First-principles data

* InTi4N2Se (Amm2): HSE06 near-Fermi-level density of states (DOS, window half-width ≈ 0.4 eV) 0.393 states/eV per atom
* NbTiZr2N4 (P-6m2): r2SCAN+D3(BJ) near-Fermi-level density of states (DOS, window half-width ≈ 0.4 eV) 0.362 states/eV per atom
* In4HgAs4Se(11-20) surface (R3m), 6.5-Å-thick slab: r2SCAN+D3(BJ)+SOC (remark: doubtful: it includes the strain energy of another functional's geometry) surface formation energy 0.6 J/m2
* MgCd4Te5 (R3m), Se substituting for Te (site 5 of 5), 1 in 20: MACE-MPA-0 (machine-learned potential) energy of substitution -0.3 eV
* InNi2Y(10-10) surface (P6_3/mmc), 11.3-Å-thick slab: HSE06 theoretical electronic band gap 0.0 eV
* SnCu3 (P6_3/mmc), Pd dopant on a Sn site, site fraction 1/6: PBEsol near-Fermi-level density of states (DOS, window half-width ≈ 0.4 eV) 0.302 states/eV per atom
* spinel cadmium indate (Fd-3m): HSE06 formation enthalpy -1.5 eV atom⁻¹
* ScRh2CoB (P4/mmm), neutral Sc-on-Co antisite, 30-atom cell: PBEsol near-Fermi-level density of states (DOS, window half-width ≈ 0.4 eV) 0.497 states/eV per atom, spin polarization ratio near the Fermi energy -24.51 %, total spin moment ms of the cell 1.838 Bohr magnetons, largest local spin magnetic moment μ_spin 0.493 Bohr magnetons
* SnPbAg2Cl6 (R3), Zn dopant on an Ag site (site 2 of 2), 25% Zn doping: r2SCAN (remark: doubtful: the moment doesn't fit the electron count, so bands are partly filled on this k-mesh) total spin moment ms of the cell 0.553 Bohr magnetons, largest local spin magnetic moment μ_spin 0.112 Bohr magnetons
* rubidium iron molybdate(10-10) surface (P-3), 4.9-Å-thick slab: AM05 (remark: not the ground state) largest local spin magnetic moment μ_spin 2.555 Bohr magnetons
* Sc8Te (P-62m), neutral B interstitial, 27-atom cell, Sc-rich: r2SCAN+D3(BJ)-ATM+SOC (remark: doubtful: it includes the strain energy of another functional's geometry) defect formation energy -0.2 eV
* Mg2SeI2 (R-3m), 2D sheet, 3-layer: r2SCAN+D3(BJ) conduction-band effective mass 0.32 m_0
* Mg4IrRh3 (R-3m), neutral Ir vacancy, 32-atom cell: r2SCAN near-Fermi-level density of states (DOS, window half-width ≈ 0.4 eV) 0.669 states/eV per atom
* hafnium triselenide, neutral Hf monovacancy in a sheet, 32-atom simulation cell: r2SCAN vertical height h between the lowest and highest atoms 6.554 Å, mean radial displacement of the defect's first coordination shell (positive outward) 0.299 Å, maximum displacement of a host atom from its unrelaxed position 0.669 Å
* Sn3S4Se2, As dopant on a Se site in a sheet, 25% As doping: HSE06 (remark: doubtful) electron work function 6.4 eV
* Al2GaB2N5(010) surface (Imm2), 21.4-Å-thick slab: LDA ionisation energy 4.6 eV
* Cu2Au3Ge (P4/mmm): PBEsol incompressibility 142 GPa
* Zn2ZrSc (P4/mmm), neutral Sc monovacancy, 32-site supercell, all Δμ = 0 relative to the elemental phases: PBEsol (remark: doubtful) defect formation energy 2.4 eV
* CaZnGe (P-6m2), (11-20) surface, 8.4 Å film: LDA (remark: doubtful: it includes the strain energy of another functional's geometry) surface formation energy 1.3 J/m2
* ZnIr4Nb3 (P4/mmm): r2SCAN formation enthalpy -0.5 eV atom⁻¹
* NiAgAl3 (R3m), (11-20) surface, 7.1 Å film: PBEsol surface formation energy 1.3 J/m2
* Hg2U (P6/mmm): MS-B86bl near-Fermi-level density of states (DOS, window half-width ≈ 0.2 eV) 1.199 states/eV per atom, average band velocity magnitude at EF 2.099 10⁵ m/s, spin polarization ratio near the Fermi energy 68.48 %, largest local spin magnetic moment μ_spin 2.990 Bohr magnetons
* Au5Sc(010) surface (C2/m), 6.1-Å-thick slab: MS1 near-Fermi-level density of states (DOS, window half-width ≈ 0.2 eV) 0.442 states/eV per atom
* Sc2SiGeO7 (Imma): PBEsol formation enthalpy -3.0 eV atom⁻¹